DFT results

Q: What does RPBE on r²SCAN geometries give for the recoil ejection of HfF2 from the surface of fluorinated monoclinic HfO₂(001) with a bridging-F coverage of 7.6 nm⁻² (HfF₂ with its shared ligands kicked outward normal to the surface, its Hf bonded to 4 surface O atoms and its F atoms making 2 bonds to surface Hf, Hf 1.13 Å under the uppermost atom, 1.06 nm², 0 K) (remark: not checked against measurements)?
A: The single-point removal energy of neutral HfF₂ with no geometry optimization is 14.77 eV.

Q: What does PBEsol on r²SCAN geometries give for the recoil ejection of AlF2 from the surface of (110) surface of aluminum, initially bare, with 4.4 fluorine atoms added per square nanometer (center-of-mass impulse on AlF₂ along the outward normal, with its Al atom 1.43 Å below the highest atom and 2 Al-F bonds to the substrate, cell area 0.90 nm², T = 0 K) (remark: the same calculation in r2SCAN missed its lab check on differences between elements' cohesive energies)?
A: The single-point removal energy of neutral AlF₂ with no geometry optimization is 4.21 eV.